PBE+D3(BJ) predicts that Sc substituting for Zr in Ti2ZrS6 [P-3m1] (1 in 4) has a computed occupied-unoccupied gap of 0.000 eV.
DFT-LDA gives a neutral N monovacancy (VN) (site 6 of 6) in monoclinic AlB₅N₆ [Cm] (36 atoms/cell) a net spin magnetic moment per cell of 0.943 μB and a maximum spin magnetic moment on a single atom of 0.085 μB.
r2SCAN+D3(BJ) predicts that monoclinic InGa₄Al₃Sb₈ [Pm] has an effective mass of electrons of 0.07 m₀.
GGA-PBE predicts that a hexagonal ordered Ta₀.₂₅Nb₀.₇₅N(11-20) slab [P-6m2] (7.4 Å slab) has a vacuum work function of 3.97 eV.
LDA (VWN) gives a sheet of Sc2SeTe2 [R-3m] (2 layers) (remark: doubtful: the gap is so narrow that the bands may be crossed or inverted) a computed band gap of 0.08 eV.
WC gives a (100) surface slab of HfO₂ (thickness ~12 Å, Se replacing the outermost O atoms) a computed Eg^dir of 0.323 eV.
r²SCAN gives the (110) surface of chalcopyrite CdGeP2 [I-42d] (8.1 Å film) an E_vac − E_VBM of 5.53 eV.
WC gives a two-dimensional structure of monoclinic MoTe₂ [P2₁/m] (1 layer thick) a N(E) within ~0.2 eV of EF of 0.260 states/eV per atom.
GGA-PBE predicts that a tetragonal CuNiAl(100) slab [I4mm] (4.4 Å slab) (remark: doubtful) has a N(E) within ~0.2 eV of EF of 0.572 states/eV per atom.
MACE-MPA-0 (machine-learned potential) gives a neutral Ti antisite on the Si site (TiSi) (site 2 of 4) in rhombohedral TiSi₄C₅ [R3m] (vs. pure elements, 40 atoms/cell) an E_f of 1.36 eV.
GGA-PBE predicts that a monoclinic AuAl(010) slab [P2₁/m] (8.7 Å slab) has a mean NN distance of 2.573 angstrom, a film thickness t from the outermost nuclear positions of 6.808 angstrom and a shortest interatomic distance d_min of 2.530 angstrom.
rev-vdW-DF2 gives a (100) film of NbWGe2Si2 (about 12 Å thick (on the ordered crystal's own axes), with Pt for the outermost Ge) a vacuum work function of 5.02 eV.